Crystal & Space group & System & Theory & Remark & Result \\
\hline
initially bare Al(100), after adsorbing 18.9 O per nm² & - & removal of one surface atom as Al(g), 1.27 nm² cell & RPBE//r2SCAN+rVV10 & not checked against measurements; a rebuilt layer, which a real surface needn't reach; an upper bound & removal energy (at the easiest site found, with any ligands taken from the surface) 3.55 eV \\
gas-phase dissociation InHEt → InEt + H & - & - & r2SCAN-D4//ωB97X-D3(BJ) & not checked against measurements & bond dissociation energy at 0 K 1.58 eV \\
gas-phase reaction Ag(dmap) + H2O → Ag(OH) + Hdmap & - & dmap: 1-dimethylamino-2-propoxo & PBE0-D3(BJ) & not checked against measurements; the saddle lies below the separated products; the reactants first form a complex; the barrier from the reactants' complex may be much higher & activation enthalpy at 298 K (one step, from separated reactants) -64.3 kJ/mol; activation entropy at 298 K and 1 bar (one step, from separated reactants) -160 J/(mol K) \\
outward diffusion of N at the Si-terminated NiSi2(111) surface & - & 2.0 N atoms/nm², from its most stable site 2.58 to 5.16 Å deep to that up to 2.58 Å deep & BEEF-vdW on rescaled rev-vdW-DF2 geometries & not checked against measurements; a whole plane shifted sideways, so it may depend on the slab's size; a lower minimum on the inner side makes the barrier from there higher & overall barrier (without zero-point energy) 0.40 eV \\
added Ir atom in a-Si3N4 & - & charge +3, Fermi level at mid-gap, mean over cells' lowest sites & r2SCAN+rVV10 on r2SCAN geometries & not checked against measurements; a learned potential made the glass; charge or spin leaves the guest in some cells; an electronic state is unsure; the guest binds to a flaw of the glass in some cells & solution energy (against bulk Ir) 6.06 eV; solution energy (against a free Ir atom) -1.52 eV \\
polar orthorhombic (Pca21) HfO2 with Ni on 6.25% of the cation sites and compensating vacancies on 3.12% of the O sites & - & stress-free, one quasi-random Hf30Ni2O62 cell & r2SCAN+rVV10 & - & volume per cation site 33.04 Å³; mean polar displacement of the anions from their fluorite sites 0.247 Å; net spin moment of the cell (from a start with parallel spins) 4 μB \\
zinc-blende silicon carbide & - & Re substitutional on C & r2SCAN with HSE06 band edges & such peaks were too low in GaN & emission peak if radiative (electron capture at charge +2) 1.08 eV \\
Al(acac)(CH3)2 adspecies on the (111) surface of Al/Sc-terminated Al3Sc & - & acac: acetylacetonate & r2SCAN+rVV10//rev-vdW-DF2 & the same calculation in rev-vdW-DF2 missed its lab check on binding energies & harmonic free energy of adsorption at 10 Pa (200 °C) -0.06 eV; harmonic free energy of adsorption at 10 Pa (300 °C) 0.27 eV; harmonic free energy of adsorption at 10 Pa (400 °C) 0.59 eV \\
Si–Ge bond oxidation by H2O2 in aqueous solution for the Si(OSiH3)3-GeH3 cluster model of SiGe beneath its native oxide & - & 3 further explicit waters, etchant at 1 mol/L, an alternative to the lowest path found, multistep oxidation & ωB97M-V/C-PCM//B3LYP-D4 & this method missed its lab check; a structure keeps a stray imaginary mode; ωB97M-V's barriers for Ge and SiGe are far above those from measured etch rates & Gibbs energy barrier at 25 °C (largest rise from the reactants or any minimum reached first) 114.9 kJ/mol \\
zinc sulfide & F-43m, cubic & slip by 1/6[11-2] on the (111) plane, in the glide set, under 2% tensile biaxial strain in the plane & DFT (r2SCAN) & - & slip vector length 2.245 Å \\
wurtzite gallium nitride & - & interstitial Ti, charge +3, spin 1/2, about Cs symmetry, nucleus: Ti with 6 N at 1.83 to 2.68 Å and 5 Ga at 2.46 to 2.58 Å, part of the defect and with the most spin & DD-PBE0 on HSE06 geometries & not checked against measurements & quadrupole coupling eQVzz/h of ⁴⁷Ti 23.0 MHz \\
clean amorphous Al2O3 & - & RuO4 adsorbed, 1.11 nm² cell, gas at 10 Pa & transition-state theory on r2SCAN+rVV10 & one patch of a glass that a learned potential made & log10 of the equilibrium fractional coverage by the intact molecule, ignoring reactions (250 °C) 0.0 \\
Si(001)-2x1:Cl & - & neutral Pb atom on Si's site, 2.36 nm² cell & r2SCAN+rVV10 & - & mean length of the Pb atom's bonds to the host (in the sixth atomic layer) 2.57 Å; mean length of the Pb atom's bonds to the host (in the ninth atomic layer) 2.57 Å \\
Al2SiO5/GaN(0001) & - & mean line of the regular Al atoms inside the amorphous Al2SiO5 in a stack & PBEsol on HSE06 geometries & one small model of the interface; the frozen core made Al's shifts 12% off in test molecules & standard deviation over atoms of the initial-state Al 2p shift 0.35 eV \\
gaseous GeHMe2 & - & name: hydridodimethylgermanium & ωB97X-D3(BJ) & - & Ge-H distance (center to ligand) 1.550 Å; Ge-C distance (center to ligand) 1.963 Å; C-Ge-C angle 110 degrees; C-Ge-H angle 110 degrees \\
amorphous phase of In-Ga-Zn-O with 4:2:3 cation stoichiometry & - & O atom (bonded to 1 In and 1 Ga; 2.94 Å from the defect) at an O vacancy (charge 0; the missing O was bonded to 2 In, 1 Ga and 1 Zn; nearest metals In at 1.7 Å, Zn at 1.9 Å, In at 2.5 Å, Ga at 2.6 Å and Zn at 3.5 Å) & HSE06 on r2SCAN geometries & such values missed their lab check; a learned potential made the glass; it may ionize in a larger cell & quadrupole coupling C_Q of ¹⁷O 5.18 MHz \\